Lu2RuAgC (P4/mmm) by vdW-DF2 (remark: without LO-TO splitting) -> highest zone-center phonon frequency 656 cm-1
zirconium lead oxide ZrPbO$_{4}$ (Cmmm, No. 65) by HSE06 hybrid DFT -> theoretical band gap 2.43 eV